DFT results

formula  method  shortest adsorbate-to-substrate Mo–Si bond distance [angstrom]  shortest molybdenum-molybdenum bond from adsorbate to surface [angstrom]  shortest adsorbate-to-substrate Cl–Mo bond distance [angstrom]  shortest adsorbate-to-substrate O–Mo bond distance [angstrom]  max. Mo-Cl bond length (adsorbate) [angstrom]  max. Mo-O bond length (adsorbate) [angstrom]
MoO(OH)Cl₂ on the Mo/Si-terminated (110) surface of tetragonal MoSi₂  rev-vdW-DF2  2.48  2.88  2.95  2.07  2.48  2.10